| compound | symmetry | system | method | remark | resistivity of a 5 nm wide square wire at 295 K [micro-ohm cm] | resistivity of a 10 nm wide square wire at 295 K [micro-ohm cm] | resistivity of a 20 nm wide square wire at 295 K [micro-ohm cm] |
|---|---|---|---|---|---|---|---|
| monoclinic CoGe | C2/m | (110) top surface, current in that plane and perpendicular to [001], single crystal with fully diffuse surfaces | r2SCAN + a Boltzmann size-effect model | not checked against measurements; its bulk resistivity comes from a calculation that missed its lab check | 127 | 85.3 | 64.4 |